Computed values

rhombohedral Pb₃SnS₄ (R3̄m, rhombohedral), +2.4% biaxial strain in the (0001) plane by HSE => computed band gap 0.3 eV
1T-PtS₂ (P3̄m1, trigonal), at 3 GPa by M06-SX => computed band gap 0.8 eV; vs observed: PtS2 (P-3m1) at ambient pressure: band gap = 0.95 eV
K2PtS2 (Immm) by HSE => computed band gap 2.4 eV
HfTi2C3 (P-3m1), at 15 GPa by optB88-vdW => computed band gap 0.0 eV
cubic CaZrF₆ (Fm3̄m, cubic), +2.4% biaxial strain in the (001) plane, other dimensions held by GGA-PBEsol => computed band gap 6.8 eV
cubic K₂YO₆I (Fm3̄m, cubic), +3% biaxial strain in the (001) plane, other dimensions held by LDA => computed band gap 0.9 eV
Ti2Ge (I4/mcm), on the lattice of Hf2Ge by r2SCAN+SOC => computed band gap 0.0 eV
TiSn2Se6 (C2/m) by optB88-vdW => computed band gap 0.0 eV